Computed values

Formula  Space group  System  Method  Result
YAl4N5  I4/mmm  -  r2SCAN+rVV10  harmonic average of the effective mass of holes over crystal directions 0.325 m_0
LaYSc2O6  P-3m1  -  MACE-MPA-0 (machine-learned potential)  B0 142 GPa
Hg2MnF4  Pbam  -  PBE+U  magnetization M 0.00 Bohr magnetons per atom
Ti4Mo4C5  Cm  +2% biaxial strain in the (010) plane  DFT-r2SCAN  volume 12.3 Å³ per atom